a-InGaZnO4 (low density, 5.24 g/cc), Ga atom (neighbours O at 1.81, 1.81, 1.85 and 1.94 Å; nearest metal Zn at 3.02 Å; 2.34 Å from the defect) at interstitial H (charge +1; as a hydroxyl; nearest metals Ga at 2.3 Å, Zn at 2.6 Å, In at 2.6 Å, Zn at 3.1 Å and Zn at 3.4 Å); HSE06 ΔSCF on r²SCAN geometries (remark: not checked against measurements; a learned potential made the glass; without the cell's charged background, about 0.2 eV higher per unit of positive charge); Ga 2p core-level binding energy shift relative to the Ga average in the defect-free film -0.02 eV
SiO2/GaN (polar faces), Ga atom (bonded to 4 N at 1.90 to 1.93 Å; 1.9 Å from the defect's centre; 1.5 Å into the GaN from the interface at the N face (000-1) of GaN) at an N dangling bond (backed by three Ga) (charge 0; spin moment 1 μB; 1.0 Å into the GaN from the interface at the N face (000-1) of GaN) in a stack; HSE06 ΔSCF (remark: atoms' shifts narrowly missed their lab check; one small model of the interface; the mean of any spin-split line); Ga 2p core-level shift relative to the mean binding energy inside defect-free GaN -0.04 eV
beta-gallium oxide (space group C2/m, monoclinic), substitutional tin impurity at the gallium site (Sn_Ga), charge +1, on the Ga site with 6 O at 1.94 to 2.07 Å, atom: Ga with 6 O at 1.92 to 2.13 Å, 3.1 Å from the defect; PBEsol ΔSCF on r²SCAN geometries (remark: such values missed their lab check, which had only other elements); Ga 2p binding energy shift with respect to the corresponding site in the pristine bulk 0.44 eV; ΔEB(Ga 2p) relative to the perfect-crystal Ga site average 0.37 eV
all-amorphous HfO2-on-In3GaZn2O8 stack, Ga atom (bonded to 6 O at 1.95 to 2.05 Å; 4.0 Å into the amorphous In3GaZn2O8 from the interface) in a stack; r²SCAN ΔSCF on HSE06 geometries (remark: atoms' shifts narrowly missed their lab check; one small model of the interface); Ga 2p core-level shift with respect to the mean binding energy in the a-In3GaZn2O8 interior 0.05 eV
a-InGaZnO (In:Ga:Zn = 1:3:6), Ga atom (neighbours O at 1.83, 1.88 and 1.88 Å; H at 1.59 Å; nearest metal Zn at 3.05 Å; 1.59 Å from the defect) at an O vacancy holding one H (charge +1; as H on metal; the missing O was bonded to 2 Ga and 2 Zn; nearest metals Ga at 1.8 Å, Ga at 2.3 Å, Zn at 2.3 Å, Zn at 2.5 Å and Zn at 3.2 Å); LAK ΔSCF on r²SCAN geometries (remark: not checked against measurements; a learned potential made the glass; without the cell's charged background, about 0.2 eV higher per unit of positive charge); Ga 2p core-level binding energy shift relative to the Ga average in the defect-free film -0.06 eV
amorphous ternary oxide containing indium and gallium in a mole ratio of 1 to 1, Ga atom (neighbours O at 1.82, 1.86 and 1.96 Å; H at 1.61 Å; nearest metal Ga at 2.86 Å; 1.61 Å from the defect) at interstitial H (charge -1; as H on metal; nearest metals Ga at 1.6 Å, Ga at 2.0 Å, Ga at 2.8 Å, In at 3.2 Å and In at 3.2 Å); LAK ΔSCF on r²SCAN geometries (remark: not checked against measurements; a learned potential made the glass; usually not the lowest form at this charge; without the cell's charged background, about 0.2 eV higher per unit of positive charge); Ga 2p core-level binding energy shift relative to the Ga average in the defect-free film -0.23 eV
a-InGaZnO (In:Ga:Zn = 3:1:1), Ga atom (with a share of the trapped electrons; neighbours O at 1.87, 1.87 and 1.92 Å; nearest metal Zn at 2.33 Å; 3.32 Å from the defect) at interstitial H (charge -1; as a hydroxyl; nearest metals In at 2.6 Å, In at 2.6 Å, In at 3.2 Å, Ga at 3.3 Å and Zn at 3.7 Å); HSE06 ΔSCF on r²SCAN geometries (remark: not checked against measurements; a learned potential made the glass; metals trap two of the electrons, and in HSE06 such forms are almost never as stable as charge +1; without the cell's charged background, about 0.2 eV higher per unit of positive charge); Ga 2p core-level binding energy shift relative to the Ga average in the defect-free film -0.85 eV
a-InGaZnO (In:Ga:Zn = 2:1:3), Ga atom (neighbours O at 1.83, 1.88 and 1.88 Å; H at 1.58 Å; nearest metal Zn at 2.89 Å; 1.58 Å from the defect) at an O vacancy holding one H (charge +1; as H on metal; the missing O was bonded to 1 In, 2 Ga and 1 Zn; nearest metals Ga at 1.8 Å, Zn at 2.0 Å, Ga at 2.3 Å, In at 2.6 Å and In at 3.3 Å); HSE06 ΔSCF on r²SCAN geometries (remark: not checked against measurements; a learned potential made the glass; without the cell's charged background, about 0.2 eV higher per unit of positive charge); Ga 2p core-level binding energy shift relative to the Ga average in the defect-free film 0.07 eV